Computed values

Q: What does r²SCAN + SOC give for YPSe3S (#2)?
A: The undoped electrical conductivity over relaxation time at 900 K is 0.00016 ×10¹⁸ per Ω m s.